Compound  Symmetry  System  Theory  Result
triclinic Cu5O2(AsO4)2  P-1  temperature: 300  Boltzmann equation in PET-OMat, on a structure that the potential relaxed and DFT didn't  mean width of the phonons, as a share of their frequency, at 300 K by the Boltzmann equation in a learned potential 4.97 %; share of the lattice thermal conductivity that is tunnelling between modes at 300 K by the Boltzmann equation in a learned potential 17.81 %; share of the heat-carrying phonons' scattering that is by four-phonon collisions at 300 K by the Boltzmann equation in a learned potential 12.8 %; free path beyond which half of the heat is carried at 300 K by the Boltzmann equation in a learned potential 32.8 nm
Gd2H4S  R-3m  temperature: 300  Boltzmann equation in PET-OMat, on a structure that the potential relaxed and DFT didn't  mean width of the phonons, as a share of their frequency, at 300 K by the Boltzmann equation in a learned potential 1.33 %; share of the lattice thermal conductivity that is tunnelling between modes at 300 K by the Boltzmann equation in a learned potential 0.63 %; share of the heat-carrying phonons' scattering that is by four-phonon collisions at 300 K by the Boltzmann equation in a learned potential 5.1 %; free path beyond which half of the heat is carried at 300 K by the Boltzmann equation in a learned potential 43.1 nm
orthorhombic iron cobaltite (Co2FeO4)  Imma  temperature: 300, grain: 50  Boltzmann equation in PET-OMat, on a structure that the potential relaxed and DFT didn't  mean width of the phonons, as a share of their frequency, at 300 K by the Boltzmann equation in a learned potential 0.82 %; share of the lattice thermal conductivity that is tunnelling between modes at 300 K by the Boltzmann equation in a learned potential 1.05 %; share of the heat-carrying phonons' scattering that is by four-phonon collisions at 300 K by the Boltzmann equation in a learned potential 2.9 %; free path beyond which half of the heat is carried at 300 K by the Boltzmann equation in a learned potential 111.0 nm
tetragonal strontium nickel tungstate  -  temperature: 300  Boltzmann equation in PET-OMat, on a structure that the potential relaxed and DFT didn't  mean width of the phonons, as a share of their frequency, at 300 K by the Boltzmann equation in a learned potential 5.06 %; share of the lattice thermal conductivity that is tunnelling between modes at 300 K by the Boltzmann equation in a learned potential 20.10 %; share of the heat-carrying phonons' scattering that is by four-phonon collisions at 300 K by the Boltzmann equation in a learned potential 16.6 %; free path beyond which half of the heat is carried at 300 K by the Boltzmann equation in a learned potential 2.7 nm
double perovskite Sm2CoMnO6  -  temperature: 300  Boltzmann equation in PET-OMat, on a structure that the potential relaxed and DFT didn't  mean width of the phonons, as a share of their frequency, at 300 K by the Boltzmann equation in a learned potential 2.22 %; share of the lattice thermal conductivity that is tunnelling between modes at 300 K by the Boltzmann equation in a learned potential 8.19 %; share of the heat-carrying phonons' scattering that is by four-phonon collisions at 300 K by the Boltzmann equation in a learned potential 3.9 %; free path beyond which half of the heat is carried at 300 K by the Boltzmann equation in a learned potential 39.4 nm
cubic Sr3CaO4  Pm-3m  temperature: 300, grain: 20  Boltzmann equation in PET-MAD, on a structure that the potential relaxed and DFT didn't  mean width of the phonons, as a share of their frequency, at 300 K by the Boltzmann equation in a learned potential 22.00 %
CuNiMnO4  Imma  temperature: 300  Boltzmann equation in PET-OMat, on a structure that the potential relaxed and DFT didn't  mean width of the phonons, as a share of their frequency, at 300 K by the Boltzmann equation in a learned potential 2.06 %; share of the lattice thermal conductivity that is tunnelling between modes at 300 K by the Boltzmann equation in a learned potential 6.54 %; share of the heat-carrying phonons' scattering that is by four-phonon collisions at 300 K by the Boltzmann equation in a learned potential 8.0 %; free path beyond which half of the heat is carried at 300 K by the Boltzmann equation in a learned potential 25.5 nm
α-manganese molybdate  C2/m  temperature: 300  Boltzmann equation in PET-OMat, on a structure that the potential relaxed and DFT didn't  mean width of the phonons, as a share of their frequency, at 300 K by the Boltzmann equation in a learned potential 7.89 %; share of the lattice thermal conductivity that is tunnelling between modes at 300 K by the Boltzmann equation in a learned potential 34.50 %; share of the heat-carrying phonons' scattering that is by four-phonon collisions at 300 K by the Boltzmann equation in a learned potential 19.2 %; free path beyond which half of the heat is carried at 300 K by the Boltzmann equation in a learned potential 12.1 nm
monoclinic RbIn5S6  P2_1/m  temperature: 300  Boltzmann equation in PET-MAD, on a structure that the potential relaxed and DFT didn't  mean width of the phonons, as a share of their frequency, at 300 K by the Boltzmann equation in a learned potential 10.30 %
orthorhombic In2VO5  Pna2_1  temperature: 300, grain: 50  Boltzmann equation in PET-OMat, on a structure that the potential relaxed and DFT didn't  mean width of the phonons, as a share of their frequency, at 300 K by the Boltzmann equation in a learned potential 3.23 %; share of the lattice thermal conductivity that is tunnelling between modes at 300 K by the Boltzmann equation in a learned potential 14.96 %; share of the heat-carrying phonons' scattering that is by four-phonon collisions at 300 K by the Boltzmann equation in a learned potential 5.1 %; free path beyond which half of the heat is carried at 300 K by the Boltzmann equation in a learned potential 27.7 nm
alpha-MnMoO4-type chromium orthovanadate  -  temperature: 300  Boltzmann equation in PET-OMat, on a structure that the potential relaxed and DFT didn't  mean width of the phonons, as a share of their frequency, at 300 K by the Boltzmann equation in a learned potential 1.78 %; share of the lattice thermal conductivity that is tunnelling between modes at 300 K by the Boltzmann equation in a learned potential 7.14 %; share of the heat-carrying phonons' scattering that is by four-phonon collisions at 300 K by the Boltzmann equation in a learned potential 13.2 %; free path beyond which half of the heat is carried at 300 K by the Boltzmann equation in a learned potential 59.2 nm